1. unsupported 2-cation-layer ZrO2 (110) slab cleaved from the centrosymmetric orthorhombic Pbcn phase, indices defined for lattice constants 5.0, 5.6, 5.2 Å, nothing adsorbed, not allowed to lower its symmetry: LDA on r²SCAN+rVV10 geometries (remark: not checked against measurements) bulk energy of the parent phase with respect to monoclinic P21/c bulk 198.1 meV per cation